compound & symmetry & case & theory & surface energy [J/m²] \\
\hline
AcAl12 & I4/mmm & (101) surface & r2SCAN & 0.95 \\